| formula | system | method | remark | result |
|---|---|---|---|---|
| hydroxylated α-Al₂O₃(0001) (15.3 bridging OH nm⁻²) | reaction O-GaMe2* + H2O → O-GaMe(OH)* + CH4 (co-reactant's ligand exchange; following O-H* + GaMe3 → O-GaMe2* + CH4; the grafted Ga is bonded to one O and one OH of the surface), 1.37 nm² cell | RPBE//r²SCAN+rVV10 | r2SCAN+rVV10 missed its lab check on barriers | forward barrier from the adsorbed state 1.09 eV; saddle-point energy relative to the reactant asymptote 0.85 eV; reverse activation barrier Ea,r with respect to the adsorbed products 1.56 eV |
| adsorbate-free Si₀.₅Ge₀.₅(001)-(2×1) with its in-plane lattice constrained to that of Si (−2.0%) | reaction SiH3CH3(g) → SiH2CH3* + H* (dissociative adsorption; SiH2CH3 goes to the Ge atom and H to the Si atom) at the two atoms of one dimer (bare Si and bare Ge), 2.36 nm² cell | r²SCAN+rVV10 | this method missed its lab check on barriers; one random arrangement of the alloy | Ea (relative to the adsorbed state) 0.47 eV; ΔETS with reactants at infinite separation as reference -0.20 eV; reverse reaction barrier 1.74 eV; Ea,overall (largest energy increase from any state to a later one) 0.47 eV |
| α-cristobalite SiO₂(101) surface with 4.9 NH₂ groups per nm² | etch step (*O)2Si(OH)2 + H2O(g) → (*O)Si(OH)3 + *OH (H2O breaking the Si-O back bond; once the site has reacted with 1 H2O), 1.63 nm² cell | r²SCAN+rVV10 | this method missed its lab check on barriers; the surface is metastable, as it has a lower form | forward barrier from the adsorbed state 1.52 eV; saddle-point energy relative to the separated-reactant asymptote 0.96 eV; activation energy of the reverse reaction 0.91 eV |
| H-covered Ge(100)-(2×1) at 1 ML (one H per dimer atom) | reaction Ge-H* + SiH2Cl2 → Ge-Cl* + SiH3Cl (ligand's swap with surface hydrogen), 1.28 nm² cell | RPBE//r²SCAN+rVV10 | not checked against measurements | Ea (relative to the adsorbed state) 1.44 eV; ΔETS with reactants at infinite separation as reference 1.69 eV; Eb,rev referenced to the adsorbed products 1.39 eV; effective energy barrier including the desorption step (largest climb from any state to any later state) 1.69 eV |